Calculated properties

YMnSiN (P4/nmm) | r²SCAN | net spin moment 0.00 Bohr magnetons per atom
NH4GdP4O12 (C2/c) | r²SCAN | net spin moment 0.32 Bohr magnetons per atom
Co3AuSb12 (R-3) | r2SCAN+rVV10 | net spin moment 0.06 Bohr magnetons per atom
PbOsF7 (P-1) | r2SCAN+rVV10 | net spin moment 0.00 Bohr magnetons per atom
KAgCoCl6 (C2) | r2SCAN+U+rVV10 | net spin moment 0.00 Bohr magnetons per atom
SrLa2Mn3O9 (P-3m1) | r2SCAN+U | net spin moment 0.73 Bohr magnetons per atom
La5Zn (P4/mmm) | r²SCAN | net spin moment 0.00 Bohr magnetons per atom
Ag2ZnF8 (P4/mcc) | r²SCAN | net spin moment 0.00 Bohr magnetons per atom